Computed values

formula; space group; case; functional; remark; work function [eV]
(100)-oriented tetragonal HfNb₂N surface; No. 129; 4.9 Å film; DFT-HSE06; -; 3.41
Rh₂Ge; -; (100) slab, about 11 Å thick, with Au for the outermost Rh; optB86b-vdW; -; 4.74
Mo4C3; R3m; (11-20) surface, 7.5 Å film; DFT (LDA); -; 4.70
Co4Zn; I4/m; (110) surface, 3.9 Å film; DFT-HSE06; doubtful: the run may have ended in a false, metastable or unconverged electronic or spin state; 4.14
(101̄0)-oriented trigonal Co₅Pd surface; No. 164; 8.8 Å film; DFT-r2SCAN; -; 4.62
CaCuAl; -; (100) slab, about 14 Å thick (on the ordered crystal's own axes), with Zn for the outermost Cu; DFT-r2SCAN; -; 4.04
(110)-oriented tetragonal Ag₄Al surface; No. 87; 9.0 Å film; DFT-PBEsol; -; 4.17
(100)-oriented orthorhombic Fe₃Al₂ surface; No. 43; 8.6 Å film; DFT-HSE06; doubtful; 4.75
(112̄0)-oriented rhombohedral VTa₂NbC₄ surface; No. 166; 4.6 Å film; DFT-HSE06; -; 4.11
orthorhombic AlGeTe₃; No. 36; nanosheet, 2 layers; DFT-HSE06; -; 5.32
MgZrSb2; P-3m1; (10-10) surface, 14.1 Å film; r²SCAN+SOC; -; 4.82
(010)-oriented orthorhombic Co₆GaAl₅ surface; No. 65; 12.0 Å film; DFT-r2SCAN; -; 4.94